Computed values

single rhodium atom on the (110) face of tantalum by r2SCAN+rVV10 => nearest-neighbor Ta distance at the lowest-energy site 2.45 Å, perpendicular height over the clean surface's highest atom, in the most favorable site 1.77 Å, q_Bader at the most stable adsorption site -0.99 e, abs(ms) of the adatom from Hirshfeld partitioning, lowest-energy adsorption site 0.00 μ_B
Co monomer on a monolayer of Ta strained pseudomorphically to Mo(110) by r2SCAN+rVV10 (remark: functionals disagree on its spin; the added element's arrangement is assumed) => nearest-neighbor Ta distance at the lowest-energy site 2.46 Å, perpendicular height over the clean surface's highest atom, in the most favorable site 1.83 Å, q_Bader at the most stable adsorption site -0.49 e, abs(ms) of the adatom from Hirshfeld partitioning, lowest-energy adsorption site 1.76 μ_B
isolated F adatom on clean, distorted cubic TaN(100) by rev-vdW-DF2 (remark: a soft, vacancy-free slab, unlike the real crystal) => shortest distance to an Ta atom at the transition state of the lowest-barrier hop 2.29 Å, vertical distance above the clean surface's outermost atom at the saddle of the minimum-barrier hop 1.33 Å, Bader partial charge at the lowest-barrier hop's transition state -0.76 e, absolute Hirshfeld spin moment of the adatom at the saddle point of the easiest hop 0.00 μ_B